LDA predicts that Ga5NiU in P4/mmm (remark: not the ground state) has a near-Fermi-level density of states (DOS, window half-width ≈ 0.4 eV) of 1.105 states/eV per atom, a spin polarisation near the Fermi level of 12.97 % and a maximum local spin moment of 0.333 μ_B.